DFT results

At the r2SCAN meta-GGA level, Li3CoH6 in C2/m shows a nearest neighbours (Co–H) of 1.52 Å and a nearest neighbours (Li–H) of 1.83 Å.
At the r2SCAN meta-GGA level, orthorhombic Mg2ZnSi (magnesium zinc silicide) in Amm2 shows a nearest neighbours (Zn–Si) of 2.41 Å, a nearest neighbours (Mg–Zn) of 2.71 Å and a nearest neighbours (Mg–Si) of 2.73 Å.